First-principles data

GaCuCl4 (I-4) was studied in DD-r2SCANH, where its computed band-gap energy equals 5.60 eV.
Al4Zn3La2In (P-4m2) was studied in DFT-HSE06, where its computed band-gap energy equals 0.00 eV.